FeBa2O3I (No. 129) / r2SCAN+rVV10 / largest atomic moment: 3.60 μB / magnetisation: 0.00 T / lead of parallel spins over the best other order: -197 meV per magnetic atom
Sn7Co8Sc7 (No. 146) / r2SCAN / volume: 19.0 Å³ per atom
alpha-GaGeTe / HSE06 / calculated least direct gap: 0.89 eV / calculated band gap with spin-orbit coupling: 0.80 eV
Rh4GeSbAs2 (No. 6) / r2SCAN+rVV10 / bulk modulus: 172 GPa
CuInMo2O8 (P-1) / DD-r2SCANH with spin-orbit coupling / excess of the least direct gap over the band gap by DD-r2SCANH: 0.15 eV
Ti2Zr2C3As (No. 194) / r2SCAN / formation energy: -1.02 eV per atom
Heusler TiMnCo2 (Fm-3m) / r2SCAN / density: 7.33 g/cm³ / energy above competing phases: -27 meV/atom / cohesive energy: 4.72 eV/atom / states at Fermi level: 0.36 per eV per atom
RuSrO3 (No. 20) / r2SCAN (remark: with most of the surface rearranged) / mean surface energy of the equilibrium shape: 1.07 J/m² / share of the equilibrium shape on its main form of face: 27 % / flatness of the equilibrium shape: 1.1 / elongation of the equilibrium shape: 1.24 / sphericity of the equilibrium shape: 0.94 / formation energy of a 5 nm particle: -1.916 eV per atom